Zn4GaAlO7 [P63/mmc], on the lattice of Zn4InAlO7 / r2SCAN meta-GGA / average distance from each atom to its closest neighbor 1.971 Å / mean distance between the gallium site and the 6 closest atoms 2.105 Å
cubic TaTi₂ [Fd3̄m, cubic], constrained to the TaV₂ lattice / DFT (PBEsol) / average distance from each atom to its closest neighbor 2.637 Å / mean distance between the titanium site and the 6 closest atoms 2.493 Å